DFT results

According to SevenNet-0 (machine-learned potential), a neutral V_Sc center in ScPtPdZn (space group #119) (32-atom simulation cell, with respect to the elemental phases) has a formation enthalpy of 3.1 eV.
According to PBEsol, an Ir_Co center (next to 4 Co and 8 Fe) in MnFe5Co2Ni2 (space group #99) (Ir doping level: 25%) (remark: doubtful) has a density of states within about 0.4 eV of the Fermi energy of 1.216 states/eV per atom, a near-EF spin polarization of 9.19 %, a total magnetic moment per cell of 20.54 μB and a maximum atom-resolved spin moment of 2.379 μB.
At the PBEsol+D3(BJ) level, a neutral Ge_Sn center (site 3 of 3) in Sn3GeO8 (space group #8) (36-atom simulation cell, with respect to the elemental phases) (remark: doubtful: it includes the strain energy of another functional's geometry) shows a formation enthalpy of 0.2 eV.
According to SCAN, a nanosheet of SnInS2Br (space group #11) (N = 2 layers) has a conduction band minimum below the vacuum level of 4.6 eV.